Simulation summary

compound; case; functional; remark; result
dissociation of adsorbed SiH3Cl into adsorbed SiH3 and adsorbed Cl on the Si-terminated (011) surface of MnP-type RhSi (b < a < c setting) precovered with 10.1 F per nm²; surface cell area 1.58 nm²; r2SCAN+rVV10//rev-vdW-DF2; "the same calculation in rev-vdW-DF2 missed its lab check on clean surfaces' barriers; the surface itself rearranges; the layer rearranges into a lower form than its reference; an adsorbed state may be short-lived; the layer has a lower arrangement that the search missed; the barrier may be too high, as the path starts above the reactants' lowest state; counts from the reactant's rearranged layer; the top may be too high, as its layer is in a higher form than the reactant's; may include a further rebuilding of the surface; a lower path, on which other bonds change too, may exist; DFT didn't follow the whole path"; activation barrier from the adsorbed reactant 3.43 eV
non-crystalline In–Ga–Zn oxide with [In]:[Ga]:[Zn] = 1:3:2; "O atom (bonded to 1 In and 2 Ga; 3.93 Å from the defect) at an O vacancy (charge 0; the missing O was bonded to 1 In, 2 Ga and 1 Zn; nearest metals In at 1.6 Å, Ga at 2.0 Å, Zn at 2.1 Å, Ga at 2.2 Å and Zn at 3.6 Å)"; DFT-r2SCAN; "not checked against measurements; a learned potential made the glass; with the core hole its sign may differ"; "initial-state O 1s binding-energy shift (relative to its element's mean in the defect-free film) 0.33 eV; initial-state O 1s binding-energy shift (relative to the same atom without the defect) 0.07 eV"
monoclinic ZrO2; Ru substituting for Zr, charge -3, spin 1/2, about C1 symmetry, nucleus: Zr with 7 O at 2.01 to 2.30 Å and 1 Ru at 2.79 Å, 2.79 Å from the atom with the most spin; PBEsol on HSE06 geometries; this charge is never the stable one; net spin on the atom (in its Voronoi cell) -0.018 electrons
Ta3N5 (amorphous); reaction Ta-N + NH3 → Ta-NH2 + H-N of one molecule with one Ta-N bond, minimum encountered when sampling such bonds; rev-vdW-DF2 on r2SCAN+rVV10 geometries; "the same calculation in r2SCAN+rVV10 missed its lab check on reaction energies; a learned potential made the glass; the search is unsure in glasses with a metal; the attacked bond doesn't fully break"; reaction energy (from the free gas and the empty glass, negative if favourable) -0.50 eV